Calculated properties

crystal & symmetry & system & measured & method & remark & result \\
\hline
Y2Ag & P-62m & at 2 GPa & - & PET-OMAD-S (machine-learned potential) & - & V/N 25.5 Å^3/atom \\
PtN$_2$ & Pa$\bar{3}$, no. 205 & biaxially strained by -1% in the (111) plane & - & r²SCAN & - & harmonic average of the effective mass of holes over crystal directions 0.272 mₑ; E$_{strain}$ 3.244 meV/atom; average in-plane stress (tensile positive) -5.635 GPa \\
SnCu$_5$ & Cmmm, no. 65 & - & - & GGA-PBEsol & - & V/N 13.0 Å^3/atom \\
Mo$_3$V$_2$ & R$\bar{3}$m, no. 166 & - & - & r²SCAN & - & formation energy from the elements -0.14 eV atom⁻¹ \\
Pb$_4$Mg$_3$S$_3$Se$_4$ & R3m, no. 160 & - & - & PET-OMAD-S (machine-learned potential) & - & wavenumber of the lowest-lying optical phonon at the Brillouin zone centre (negative if imaginary) 26.24 cm⁻¹ \\
HfAg$_2$Cs$_2$Se$_4$ & C222, no. 21 & - & - & LDA & - & computed direct gap E$_g$,dir 1.948 eV \\
Sn4C2AsSe & P-6m2 & - & - & r²SCAN & - & formation energy from the elements 0.63 eV atom⁻¹ \\
SnGeSi$_4$N$_8$ & Pm, no. 6 & uniaxial [100] strain of -1% & - & mBJ & doubtful & harmonic average of the effective mass of holes over crystal directions 1.727 mₑ \\
HfRe$_3$S$_4$Te$_4$ & R3m, no. 160 & - & - & BEEF-vdW & doubtful: it includes the strain energy of another functional's geometry & formation energy from the elements -0.49 eV atom⁻¹ \\
Ga$_2$Sr$_3$O$_6$ & I4/mmm, no. 139 & - & - & TM & - & m$_e$* 0.34 mₑ \\
TiReSe4 & P2/m & - & - & rev-vdW-DF2 & - & DOS within ~0.2 eV of E$_F$ 0.539 states/eV per atom \\
W2MoS6 & P-6m2 & - & - & optB88-vdW & - & computed direct gap E$_g$,dir 1.480 eV \\
Y$_4$SSe$_5$ & C2/m, no. 12 & - & - & HSE06 & - & computed band gap 0.98 eV \\
SnMgN$_2$O$_8$ & C2/m, no. 12 & - & - & GGA-PBEsol & - & m$_e$* 0.47 mₑ \\
Cu$_2$SrO$_2$ & I4$_1$/amd, no. 141 & biaxially strained by +0.5% in the (110) plane & unstrained Cu2SrO2 (tetragonal, I41/amd): optical gap = 3.3 eV (direct, approximate) & GGA-PBEsol & - & computed band gap 1.65 eV \\
MnPt2Cd & P4/mmm & - & - & GGA-PBEsol & - & formation energy from the elements -0.35 eV atom⁻¹ \\
La$_2$Si$_2$O$_7$ & P2$_1$, no. 4 & - & - & r²SCAN & - & formation energy from the elements -3.29 eV atom⁻¹ \\
InZnY & C2/m, no. 12 & - & - & GGA-PBEsol & - & volumetric mass density 6.829 g/cm^3; mean NN distance 2.763 Å; lattice constant a 10.73 Å; cell parameter along the b axis 4.544 Å; unit-cell parameter c 7.174 Å; β angle of the conventional unit cell 131.6 deg \\
Ag & Im-3m & +2.4% uniaxial strain along [001] & - & r²SCAN+D3(BJ) & doubtful & E$_{strain}$ -3.163 meV/atom \\
GeBr$_3$ & R$\bar{3}$, no. 148 & using the GeI$_3$ cell parameters & - & DD-RSH-CAM & - & computed direct gap E$_g$,dir 5.954 eV \\
BiZnBaH & P3m1, no. 156 & - & - & PET-OMat-S (machine-learned potential) & - & V/N 25.3 Å^3/atom \\
AlCrRh4Ga2 & P4/mmm & - & - & HSE06 & - & DOS within ~0.4 eV of E$_F$ 0.338 states/eV per atom; maximum local spin moment 3.360 μ_B \\
PbTl$_2$Ge$_2$Te$_4$ & C2/m, no. 12 & - & - & SevenNet-0 (machine-learned potential) & - & B$_0$ 15 GPa \\
Bi4Ti3O12 & I4/mmm & at 5 GPa & Bi4Ti3O12 (phase not stated) at ambient pressure: refractive index = 2.59 (single crystal) & r²SCAN & - & absorption edge at α = 10 μm⁻¹ 3.621 eV; R at 589 nm 22.34 %; n(589 nm) 2.793; Im(ñ) at 589 nm 0.000; n(193 nm) 2.521; Im(ñ) at 193 nm 1.840 \\